Calculated properties

Zn2SiO5 (space group Imm2), at T = 300 K; DFT-r2SCAN; lattice thermal conductivity within one 100 nm grain (a): 3.7 W/(m K); lattice thermal conductivity within one 100 nm grain (b): 3.4 W/(m K); lattice thermal conductivity within one 100 nm grain (c): 3.8 W/(m K)
diopside (CaMgSi2O6), at T = 600 K; DFT-r2SCAN; lattice thermal conductivity within one 100 nm grain (a): 3.0 W/(m K); lattice thermal conductivity within one 100 nm grain (b): 2.7 W/(m K); lattice thermal conductivity within one 100 nm grain (c): 5.2 W/(m K)
BaSrMg2F8 (space group I-4), at T = 300 K; DFT-r2SCAN; lattice thermal conductivity within one 100 nm grain (a): 1.4 W/(m K); lattice thermal conductivity within one 100 nm grain (b): 1.4 W/(m K); lattice thermal conductivity within one 100 nm grain (c): 1.2 W/(m K)
In6ReO12 (space group R-3), at T = 300 K; DFT-r2SCAN; lattice thermal conductivity within one 100 nm grain (a): 1.6 W/(m K); lattice thermal conductivity within one 100 nm grain (b): 1.6 W/(m K); lattice thermal conductivity within one 100 nm grain (c): 2.2 W/(m K)
ZrSeS (space group P21/m), at T = 300 K; r2SCAN+rVV10; lattice thermal conductivity within one 100 nm grain (a): 6.1 W/(m K); lattice thermal conductivity within one 100 nm grain (b): 6.7 W/(m K); lattice thermal conductivity within one 100 nm grain (c): 1.1 W/(m K)
MgPdF6 (space group P-31c), at T = 300 K; DFT-r2SCAN; lattice thermal conductivity within one 100 nm grain (a): 4.6 W/(m K); lattice thermal conductivity within one 100 nm grain (b): 4.6 W/(m K); lattice thermal conductivity within one 100 nm grain (c): 7.0 W/(m K)
Ba5(BO3)3F (space group Pnma), at T = 300 K; DFT-r2SCAN; lattice thermal conductivity within one 100 nm grain (a): 0.85 W/(m K); lattice thermal conductivity within one 100 nm grain (b): 0.76 W/(m K); lattice thermal conductivity within one 100 nm grain (c): 0.82 W/(m K)
MoO3 (space group P63), at T = 600 K; DFT-r2SCAN; lattice thermal conductivity within one 100 nm grain (a): 2.8 W/(m K); lattice thermal conductivity within one 100 nm grain (b): 2.8 W/(m K); lattice thermal conductivity within one 100 nm grain (c): 3.8 W/(m K)
LiVCl4 (space group P-1), at T = 300 K; r2SCAN+U+rVV10; lattice thermal conductivity within one 100 nm grain (a): 5.3 W/(m K); lattice thermal conductivity within one 100 nm grain (b): 2.2 W/(m K); lattice thermal conductivity within one 100 nm grain (c): 1.2 W/(m K)
Cs2MgH4 (space group I4/mmm), at 300 K; DFT-r2SCAN; lattice thermal conductivity within one 100 nm grain (a): 4.2 W/(m K); lattice thermal conductivity within one 100 nm grain (b): 4.2 W/(m K); lattice thermal conductivity within one 100 nm grain (c): 1.2 W/(m K)
Pb2HgO2I2 (space group C2/m), at 300 K; r2SCAN+rVV10; lattice thermal conductivity within one 100 nm grain (a): 1.5 W/(m K); lattice thermal conductivity within one 100 nm grain (b): 1.4 W/(m K); lattice thermal conductivity within one 100 nm grain (c): 0.84 W/(m K)
alpha-YSF (space group P4/nmm), at T = 300 K; DFT-r2SCAN; lattice thermal conductivity within one 100 nm grain (a): 4.6 W/(m K); lattice thermal conductivity within one 100 nm grain (b): 4.6 W/(m K); lattice thermal conductivity within one 100 nm grain (c): 3.5 W/(m K)
Zn3BeSe4 (space group I-42m), at T = 600 K; DFT-r2SCAN; lattice thermal conductivity within one 100 nm grain (a): 3.9 W/(m K); lattice thermal conductivity within one 100 nm grain (b): 3.9 W/(m K); lattice thermal conductivity within one 100 nm grain (c): 3.5 W/(m K)
Mg3WN4 (space group Pmn21), at 600 K; DFT-r2SCAN; lattice thermal conductivity within one 100 nm grain (a): 9.3 W/(m K); lattice thermal conductivity within one 100 nm grain (b): 6.8 W/(m K); lattice thermal conductivity within one 100 nm grain (c): 11 W/(m K)
Sr3In2P4 (space group Pnnm), at 300 K; r2SCAN+rVV10; lattice thermal conductivity within one 100 nm grain (a): 1.4 W/(m K); lattice thermal conductivity within one 100 nm grain (b): 1.4 W/(m K); lattice thermal conductivity within one 100 nm grain (c): 3.1 W/(m K)
Tm2Cu(SO4)2(TeO3)2 (space group P-1), at T = 600 K; DFT-r2SCAN; lattice thermal conductivity within one 100 nm grain (a): 1.4 W/(m K); lattice thermal conductivity within one 100 nm grain (b): 0.95 W/(m K); lattice thermal conductivity within one 100 nm grain (c): 0.96 W/(m K)
BaCu2GeS4 (space group P3121), at T = 300 K; DFT-r2SCAN; lattice thermal conductivity within one 100 nm grain (a): 1.2 W/(m K); lattice thermal conductivity within one 100 nm grain (b): 1.2 W/(m K); lattice thermal conductivity within one 100 nm grain (c): 1.1 W/(m K)
Ti(AsO4)F (space group C2/c), at T = 600 K; DFT-r2SCAN; lattice thermal conductivity within one 100 nm grain (a): 3.5 W/(m K); lattice thermal conductivity within one 100 nm grain (b): 1.6 W/(m K); lattice thermal conductivity within one 100 nm grain (c): 3.3 W/(m K)
YAsS4 (space group P-1), at T = 300 K; r2SCAN+rVV10; lattice thermal conductivity within one 100 nm grain (a): 2.6 W/(m K); lattice thermal conductivity within one 100 nm grain (b): 1.9 W/(m K); lattice thermal conductivity within one 100 nm grain (c): 0.65 W/(m K)
ordered SrSe0.75S0.25 (space group R-3m), at T = 300 K; r2SCAN+rVV10; lattice thermal conductivity within one 100 nm grain (a): 6.2 W/(m K); lattice thermal conductivity within one 100 nm grain (b): 6.2 W/(m K); lattice thermal conductivity within one 100 nm grain (c): 5.3 W/(m K)
BaIn2(P2O7)2 (space group C2/c), at T = 300 K; DFT-r2SCAN; lattice thermal conductivity within one 100 nm grain (a): 1.4 W/(m K); lattice thermal conductivity within one 100 nm grain (b): 0.80 W/(m K); lattice thermal conductivity within one 100 nm grain (c): 1.2 W/(m K)
MgPt3O6 (space group Cmmm), at T = 300 K; DFT-r2SCAN; lattice thermal conductivity within one 100 nm grain (a): 13 W/(m K); lattice thermal conductivity within one 100 nm grain (b): 11 W/(m K); lattice thermal conductivity within one 100 nm grain (c): 20 W/(m K)
Sr4CrTaO8 (space group Cmmm), at 600 K; r2SCAN+U; lattice thermal conductivity within one 100 nm grain (a): 2.2 W/(m K); lattice thermal conductivity within one 100 nm grain (b): 1.8 W/(m K); lattice thermal conductivity within one 100 nm grain (c): 2.1 W/(m K)
CaInF3 (space group R3m), at 300 K; DFT-r2SCAN; lattice thermal conductivity within one 100 nm grain (a): 1.5 W/(m K); lattice thermal conductivity within one 100 nm grain (b): 1.5 W/(m K); lattice thermal conductivity within one 100 nm grain (c): 1.4 W/(m K)
AgGeSiP3 (space group Cm), at T = 600 K; DFT-r2SCAN; lattice thermal conductivity within one 100 nm grain (a): 1.7 W/(m K); lattice thermal conductivity within one 100 nm grain (b): 4.4 W/(m K); lattice thermal conductivity within one 100 nm grain (c): 1.7 W/(m K)
NiPtO4 (space group Cmmm), at 600 K; r2SCAN+U; lattice thermal conductivity within one 100 nm grain (a): 9.4 W/(m K); lattice thermal conductivity within one 100 nm grain (b): 4.6 W/(m K); lattice thermal conductivity within one 100 nm grain (c): 28 W/(m K)
ZnGaPS (space group R3m), at 300 K; DFT-r2SCAN; lattice thermal conductivity within one 100 nm grain (a): 10 W/(m K); lattice thermal conductivity within one 100 nm grain (b): 10 W/(m K); lattice thermal conductivity within one 100 nm grain (c): 8.3 W/(m K)
AgCd2InS4 (space group I-42m), at 300 K; r2SCAN+rVV10; lattice thermal conductivity within one 100 nm grain (a): 1.3 W/(m K); lattice thermal conductivity within one 100 nm grain (b): 1.3 W/(m K); lattice thermal conductivity within one 100 nm grain (c): 1.4 W/(m K)
Ba3Fe2PtO9 (space group P63mc), at 300 K; r2SCAN+U; lattice thermal conductivity within one 100 nm grain (a): 2.1 W/(m K); lattice thermal conductivity within one 100 nm grain (b): 2.1 W/(m K); lattice thermal conductivity within one 100 nm grain (c): 2.0 W/(m K)
ZnIn2TeSe3 (space group P1), at T = 300 K; r2SCAN+rVV10; lattice thermal conductivity within one 100 nm grain (a): 2.5 W/(m K); lattice thermal conductivity within one 100 nm grain (b): 2.6 W/(m K); lattice thermal conductivity within one 100 nm grain (c): 2.9 W/(m K)
CaMg6ZnO8 (space group P4/mmm), at T = 600 K; DFT-r2SCAN; lattice thermal conductivity within one 100 nm grain (a): 3.8 W/(m K); lattice thermal conductivity within one 100 nm grain (b): 3.8 W/(m K); lattice thermal conductivity within one 100 nm grain (c): 3.0 W/(m K)
RbLiO (space group Pnma), at 300 K; DFT-r2SCAN; lattice thermal conductivity within one 100 nm grain (a): 1.1 W/(m K); lattice thermal conductivity within one 100 nm grain (b): 5.4 W/(m K); lattice thermal conductivity within one 100 nm grain (c): 0.66 W/(m K)